[HSE06@PBE] Al₃NO₃ (space group #166): computed band gap = 5.57 eV
[PBE] HgZnS2 (space group R3m), +1% biaxial strain in the (0001) plane: volume per atom = 23.7 Å³/atom
[PBEsol] Pt₄GeSi (space group #187), under 2.5 GPa: D(E) averaged from about 0.2 eV below to about 0.2 eV above EF = 0.462 states/eV per atom
[r²SCAN+D3(BJ)] Zn3CTe (space group Pmmm), at 16 GPa: D(E) averaged from about 0.2 eV below to about 0.2 eV above EF = 0.194 states/eV per atom
[PBEsol] Co5NiGe3Si3 (space group Imm2): D(E) averaged from about 0.4 eV below to about 0.4 eV above EF = 0.687 states/eV per atom, degree of spin polarisation around EF = -26.83 %, maximum local spin moment = 0.562 Bohr magnetons
[PET-OMAD-S (machine-learned potential)] YScGaN₃ (space group #8): bulk modulus K = 168 GPa
[r2SCAN] ZrSiC2 (space group R3m): hole eff. mass (directional harmonic avg.) = 0.806 mₑ
[PBEsol] Zr₂N₂O (space group #139), under 4.5 GPa: volume per atom = 17.0 Å³/atom